DFT results

[r2SCAN+rVV10] RbSrBiCl₆ in P3̄1c: mn* parallel to the (001) plane = 4.7 m₀, electron effective mass me* along the c direction = 13 m₀
[r2SCAN+rVV10] Cs₂CuCl₇ in I4/mmm: mn* parallel to the (001) plane = 0.44 m₀
[r2SCAN+rVV10] ScPSe₄ in C2/m: me* at 5° from the (100) plane normal = 0.50 m₀, electron effective mass along the b axis = 0.52 m₀, electron effective mass me* at 5° from c = 3.9 m₀
[r2SCAN] LiGaSiO₄ in Pna2₁: electron effective mass along a = 0.46 m₀, electron effective mass me* along the c direction = 0.50 m₀, electron effective mass along the b axis = 0.52 m₀
[r2SCAN] TlHgAlF₆ in Imma: electron effective mass along the b axis = 0.83 m₀, electron effective mass along a = 2.3 m₀, electron effective mass me* along the c direction = 6.2 m₀
[r2SCAN+U] MnOF in R3̄m: mn* parallel to the (001) plane = 0.60 m₀, electron effective mass me* along the c direction = 26 m₀
[r2SCAN] LiAgP₂S₆ in C2/c: effective mass of electrons at an angle of 10° to the normal of the ab plane = 1.0 m₀, electron effective mass along the b axis = 2.0 m₀, effective mass of electrons at an angle of 10° to the crystallographic a axis = 2.2 m₀
[r2SCAN+rVV10] K₄CdCl₆ in R3̄c: mn* parallel to the (001) plane = 0.54 m₀, electron effective mass me* along the c direction = 0.52 m₀
[r2SCAN+rVV10] NaCu₂TaSe₄ in P4̄2m: mn* parallel to the (001) plane = 1.3 m₀, electron effective mass me* along the c direction = 0.76 m₀
[r2SCAN+rVV10] LuTiO3I in C2/m: electron effective mass along the b axis = 3.1 m₀, electron effective mass along a = 12 m₀
[r2SCAN+rVV10] PbIn2I8 in C2/m: electron effective mass along a = 0.34 m₀, electron effective mass along the b axis = 0.42 m₀, me* (⊥ ab) = 3.9 m₀
[r2SCAN+U+rVV10] CsCoCrCl6 in C2: electron effective mass along a = 13 m₀, electron effective mass me* along the c direction = 24 m₀, electron effective mass along the b axis = 27 m₀
[r2SCAN+rVV10] Ba₂MnS₃ in Cmcm: electron effective mass along a = 0.44 m₀, electron effective mass along the b axis = 0.72 m₀, electron effective mass me* along the c direction = 0.79 m₀
[r2SCAN+rVV10] Ba3P4 in Fdd2: electron effective mass along a = 0.59 m₀, electron effective mass along the b axis = 0.86 m₀, electron effective mass me* along the c direction = 1.2 m₀
[r2SCAN] Mg₃PuZr₂N₆ in C2/m: electron effective mass along the b axis = 1.8 m₀, me* at 6° from the (100) plane normal = 2.1 m₀, electron effective mass me* at 6° from c = 4.2 m₀
[r2SCAN] Na₂AgCaF₆ in P1: electron effective mass me* at 12° from c = 8.8 m₀, effective mass of electrons at an angle of 12° to the crystallographic a axis = 12 m₀